DFT results

RPBE-D3//r²SCAN+rVV10 gives CO on bare germanium(111), (2×2) with adatoms and rest atoms (coverage 0.60 per nm², reacted: its C on 2 Ge, inserted into a surface bond, and in the surface 1 Ge-Ge bond opened) (remark: the same calculation in r2SCAN+rVV10 missed its lab check; other products may be lower) a reactive adsorption energy from the gas (negative if exothermic) of -0.17 eV.
HISS predicts that an N vacancy with added H and F near the interface of Al2O3 on GaN(0001) (Al2O3/GaN interface 1, gallium-polar (0001) orientation of the GaN, 1.5 Å into the GaN) (remark: one site in one model; one charge is only metastable; the same calculation in HSE06 missed its lab check) has a transition level above valence band of GaN (+1/0) of 4.12 eV and a transition level above valence band of GaN (-1/-2) of 4.33 eV.
DD-PBE0 on HSE06 geometries gives interstitial Ta in zinc-blende GaAs (F-43m) (charge +2, spin 3/2, about Td symmetry, nucleus: As with 4 Ga at 2.48 to 2.54 Å and 1 Ta at 2.84 Å, 2.84 Å from the atom with the most spin, mean of 6 alike) a quadrupole coupling eQVzz/h of ⁷⁵As of -27.4 MHz and a net spin on the atom (in its Voronoi cell) of 0.112 electrons.
DFT-PBEsol gives the Ag_n cluster (n = 3) on silylated α-cristobalite SiO2(101) (OSiMe3 coverage 2.4 nm⁻², OH coverage 2.4 nm⁻²) (lowest-lying isomer found, unreacted with the support) (remark: the same calculation in r2SCAN+rVV10 missed its lab check; may include a change of the surface itself; an atom lies within the surface) an energy per atom relative to the bulk metal of 1.80 eV and a binding energy per atom against free atoms (positive if bound) of 1.29 eV.